In experiments on Ta2C (hexagonal), the density is 15 g/cm³ and the cohesive energy is 8.58 eV per atom (atomization energy from thermochemical data at 298 K). r2SCAN meta-GGA gives Ta₂C (tantalum hemicarbide) (P6₃mc, hexagonal) a density of 14.92 g/cm^3, a decomposition energy (negative if stable) of 80 meV atom⁻¹, a crystal binding energy relative to isolated atoms of 8.46 eV per atom and a Fermi-level density of states of 0.25 per eV per atom.